Calculated properties

* NbSnSe4 in C2/m: r²SCAN density of states within about 0.2 eV of the Fermi energy 0.411 states/eV per atom
* Zr4TiC5 in I4/mmm, (001) facet, d_slab = 11.5 Å: r²SCAN surface energy γ 1.7 J/m^2